Computed values

## cadmium indium gallium oxide CdInGaO₄ (Cm, #8), neutral O-site vacancy (next to 1 Cd, 1 Ga and 2 In), 28-atom simulation cell
r²SCAN results
mean outward shift of the defect site's first shell of neighbours: -0.081 Å
largest shift of a host atom: 0.819 Å

## alumina (Cm, #8), neutral Al-site vacancy, 30-atom simulation cell
r²SCAN results
mean outward shift of the defect site's first shell of neighbours: 0.146 Å
largest shift of a host atom: 0.410 Å

## TlAsSe₃ (P2₁, #4), neutral Se on the As site, 40-atom simulation cell
r²SCAN results
mean outward shift of the defect site's first shell of neighbours: 0.276 Å
largest shift of a host atom: 1.058 Å

## Sr3Pt8Zn (Cm), neutral Sr vacancy (next to 12 Pt and 4 Sr), 36-atom cell
r²SCAN results
mean outward shift of the defect site's first shell of neighbours: -0.050 Å
largest shift of a host atom: 0.686 Å

## Mg₂Au₄AgZn intermetallic (P4/mmm, #123), neutral Au on the Ag site, 32-atom simulation cell
r²SCAN results
mean outward shift of the defect site's first shell of neighbours: 0.000 Å
largest shift of a host atom: 0.032 Å

## AuScOSe (P2₁, #4), neutral Se on the Au site (2-fold site), 32-atom simulation cell
PBEsol results
mean outward shift of the defect site's first shell of neighbours: 0.128 Å

## indium gallium aluminum arsenide In₄Ga₃AlAs₈ (Pm, #6), neutral Ga on the As site (site 2 of 8), 32-atom simulation cell
r²SCAN results
mean outward shift of the defect site's first shell of neighbours: 0.003 Å
largest shift of a host atom: 0.129 Å

## zirconium tantalum carbide Zr₃Ta₅C₈ (Cm, #8), neutral Zr-site vacancy (site 3 of 3), 48-atom simulation cell
r²SCAN results
mean outward shift of the defect site's first shell of neighbours: 0.102 Å
largest shift of a host atom: 0.114 Å

## In6GaAlN8 (Pm), neutral N vacancy (site 1 of 8), 32-atom cell
r²SCAN results
remark: doubtful: the result may have an error that comes from the set-up or the analysis
mean outward shift of the defect site's first shell of neighbours: 0.197 Å

## InB₅N₄As₂ (Cm, #8), neutral B-site vacancy (site 3 of 5), 36-atom simulation cell
r²SCAN results
remark: doubtful: the result may have an error that comes from the set-up or the analysis
mean outward shift of the defect site's first shell of neighbours: 0.308 Å

## hafnium zirconium nitride Hf₄Zr₃N₇ (C2/m, #12), neutral Zr on the Hf site (site 2 of 2), 42-atom simulation cell
r²SCAN results
mean outward shift of the defect site's first shell of neighbours: 0.038 Å
largest shift of a host atom: 0.039 Å

## Fr₂AsP₂ (Fmmm, #69), neutral P on the As site, 30-atom simulation cell
r²SCAN results
mean outward shift of the defect site's first shell of neighbours: -0.067 Å
largest shift of a host atom: 0.079 Å

## MgZr₂Pd₉ intermetallic (P4/mmm, #123), neutral Zr on the Pd site (site 3 of 4), 24-atom simulation cell
r²SCAN results
mean outward shift of the defect site's first shell of neighbours: 0.022 Å
largest shift of a host atom: 0.047 Å

## Zr₆N₂O (Pnnm, #58), neutral N-site vacancy, 36-atom simulation cell
r²SCAN results
mean outward shift of the defect site's first shell of neighbours: 0.072 Å
largest shift of a host atom: 0.087 Å

## IrInO4 (P2/c), neutral Ir vacancy, 24-atom cell
r²SCAN results
mean outward shift of the defect site's first shell of neighbours: 0.208 Å
largest shift of a host atom: 0.319 Å

## Ga₈As₃Sb₅ (Pm, #6), neutral Ga-site vacancy (site 3 of 8), 32-atom simulation cell
r²SCAN results
mean outward shift of the defect site's first shell of neighbours: -0.073 Å
largest shift of a host atom: 0.129 Å